* alpha-Al$_2$O$_3$, C–Zn complex (C$_{\mathrm{Al}}$–Zn$_{\mathrm{Al}}$), charge +3, spin 3/2, about C3 symmetry, nucleus: O with 3 Al at 1.86 to 1.94 Å, with the most spin, mean of 3 alike: r2SCAN on HSE06 geometries (remark: a state with opposed spins is lower; the ground state is unsure) C$_Q$(¹⁷O) -11.8 MHz, integrated spin magnetization in the atom's Voronoi volume 0.709 electrons
* monoclinic HfO$_2$ in P2$_1$/c, No. 14, Ta–N complex (Ta$_{\mathrm{Hf}}$–N$_{\mathrm{i}}$), charge +1, spin 1/2, about C1 symmetry, nucleus: O with 1 N at 1.34 Å, 1 Ta at 2.03 Å and 2 Hf at 2.53 to 2.73 Å, part of the defect, 1.34 Å from the atom with the most spin: r2SCAN on HSE06 geometries (remark: this charge is never the stable one) C$_Q$(¹⁷O) -8.76 MHz, integrated spin magnetization in the atom's Voronoi volume 0.330 electrons
* zircon-type HfSiO$_4$, Ni atom occupying a Hf lattice site, charge -1, spin 3/2, about Cs symmetry, nucleus: O with 1 Si at 1.62 Å, 1 Hf at 2.10 Å and 1 Ni at 2.13 Å, 2.13 Å from the atom with the most spin, mean of 2 alike: r2SCAN on HSE06 geometries C$_Q$(¹⁷O) 4.01 MHz, integrated spin magnetization in the atom's Voronoi volume 0.169 electrons
* ordered Hf$_{0.5}$Zr$_{0.5}$O$_2$ in Pc, No. 7, N–W complex (N$_{\mathrm{O}}$–W$_{\mathrm{Hf}}$), polar orthorhombic phase, Hf and Zr in alternate (001) planes, charge 0, spin 1/2, on the O site with 2 Hf and 1 Zr at a mean 2.11 Å, about C1 symmetry, nucleus: O with 1 W at 2.01 Å, 1 Hf at 2.05 Å and 1 Zr at 2.19 Å, 2.01 Å from the atom with the most spin: PBEsol on HSE06 geometries (remark: the sign means little, as η is near 1) C$_Q$(¹⁷O) -2.29 MHz
* cubic Y2O3 in Ia-3, Ge on Y's site next to a vacancy of Y, charge -1, spin 1/2, on the Y site with 6 O at a mean 2.28 Å and the Y site with 6 O at a mean 2.28 Å, about C1 symmetry, nucleus: O with 1 Ge at 1.81 Å and 3 Y at 2.42 to 2.50 Å, 2.89 Å from the atom with the most spin: r2SCAN on HSE06 geometries (remark: this charge is never the stable one) C$_Q$(¹⁷O) -4.92 MHz, integrated spin magnetization in the atom's Voronoi volume 0.021 electrons